Calculated properties

Task: estimate the LDA result for rhombohedral LaCuO3.
Answer: formation energy -2.3 eV per atom

Task: estimate the BEEF-vdW result for Hf3NbGa2N2 in P3m1.
Answer: formation energy -1.0 eV per atom

Task: estimate the LAK result for Ru2CuAl in Pmmm.
Answer: formation energy -0.1 eV per atom

Q: What does mBEEF give for Au3Pd2 in I4/mmm (remark: doubtful: it includes the strain energy of another functional's geometry)?
A: The formation energy is -0.1 eV per atom.

Q: What does SevenNet-0 (machine-learned potential) give for Cu2MnZrTe4 in Fmm2?
A: The formation energy is -0.3 eV per atom.

Task: estimate the HSE06 result for Pb2HgSnS4 in Pmm2.
Answer: formation energy -0.4 eV per atom

Task: estimate the MS-PBEl result for Ga2AlN2P in P3m1.
Answer: formation energy -0.4 eV per atom

Q: What does LDA give for TiWGe4 in F222?
A: The formation energy is -0.2 eV per atom.